Calculated properties

r2SCAN+U fit to orders, Monte Carlo gives Fe2VO5 (C2/c) (transition: Néel) a T_N from exchange constants fitted to spin-configuration energies of 263 K.